Computed values

Calculations on Ag₂Mg₃Sc₄ [#12] with r2SCAN meta-GGA yield a DOS(E_F) of 0.69 per eV per atom.

Calculations on NiZrH₃ [#63] with r2SCAN meta-GGA yield a DOS(E_F) of 0.25 per eV per atom.

With r2SCAN meta-GGA, we obtain for TiRhSr₂O₆ [#12] a DOS(E_F) of 0.29 per eV per atom.

Calculations on In₃ZnZr₂ [#65] with r2SCAN meta-GGA yield a DOS(E_F) of 0.41 per eV per atom.

With r2SCAN meta-GGA, we obtain for SrNiSi [P213] a DOS(E_F) of 0.20 per eV per atom.

Calculations on Ga₂Co₁₅Nd₂ [#166] with r2SCAN meta-GGA yield a DOS(E_F) of 0.65 per eV per atom.

Calculations on Zn₂MgCe [#225] with r2SCAN meta-GGA yield a DOS(E_F) of 0.70 per eV per atom.

With r2SCAN meta-GGA, we obtain for Zn₆TiSc₂ [#191] a DOS(E_F) of 0.53 per eV per atom.